First-principles data

ScCo2In (Cmmm)
functional: r²SCAN+rVV10
volume: 14.4 Å³/atom

ordered Sn0.25Si0.75 (Imm2), uniaxial strain ε = -0.8% along [001]
functional: r²SCAN
volume: 23.3 Å³/atom

Li4OI2 (I4/mmm)
functional: MS-PBEl
remark: doubtful: it relaxed to a cell whose proportions differ from the given one's by over 8%
formation energy: -1.49 eV/atom

Na4ZnP2 (R-3m)
functional: PET-OMat-S (machine-learned potential)
shear modulus (Hill average): 12.98 GPa
Young's modulus (Hill average): 32.95 GPa
elastic constant C11: 48.00 GPa
elastic constant C12: 10.84 GPa
elastic constant C13: 8.43 GPa
elastic constant C33: 64.28 GPa

Ca2Ti2SnSiO10 (C2)
functional: MACE-MPA-0 (machine-learned potential)
highest zone-centre vibration of the computed cell: 886.5 cm⁻¹

Lu4SnC2Sb (P-6m2), in the unit cell of Sc4SnC2Sb
functional: PBEsol
lowest optical phonon at the zone centre (negative if imaginary): 50.15 cm⁻¹

CaRhF6 (R-3)
functional: SevenNet-l3i5 (machine-learned potential)
lowest optical phonon at the zone centre (negative if imaginary): 94.34 cm⁻¹

ordered Mg0.2Cd0.8O (I-4), uniaxial strain ε = -1.5% along [001]
functional: HSE06
volume: 15.3 Å³/atom